Calculated properties

formula	space group	method	remark	ΔE<sub>f</sub> [eV/atom]	experiment
wurtzite InAs	P6<sub>3</sub>mc	r2SCAN meta-GGA	-	-0.4	InAs (F-43m): formation enthalpy -58.6 kJ/mol (298 K)
orthorhombic Mg<sub>3</sub>SmMnCu	Cmmm	DFT (PBE)	-	0.0	-
ordered Sn0.25Ge0.75Se0.25S0.25Te0.5	Pm, #6	PET-OMat-S (machine-learned potential)	-	-0.2	-
trigonal Ti<sub>2</sub>NbN<sub>3</sub>	P-3m1	DFT (PBEsol)	-	-1.7	-
WS3	P-421m	DFT-LDA	doubtful: it includes the strain energy of another functional's geometry	-0.1	-
tetragonal AgCuIn<sub>2</sub>S<sub>4</sub>	I-4	DFT (PBEsol)	-	-0.5	-
AuCuSn2	P3m1	PW91	doubtful: it includes the strain energy of another functional's geometry	-0.1	-
MnFe2CoNi8	Pmmm	MACE-MPA-0 (machine-learned potential)	-	-0.1	-
cubic W<sub>6</sub>PtCu	Pm-3	revPBE	doubtful: it includes the strain energy of another functional's geometry	0.2	-
h-BN	-	SevenNet-l3i5 (machine-learned potential)	doubtful: it includes the strain energy of another functional's geometry	-1.3	formation enthalpy -60.7 kcal/mol (hexagonal, 298 K, combustion calorimetry)
tetragonal CsLuScCAs	P4<sub>2</sub>mc	DFT (PBEsol)	-	-0.4	-
tetragonal KCuMnS<sub>2</sub>	I-4m2	PW91	doubtful: it includes the strain energy of another functional's geometry	-0.8	-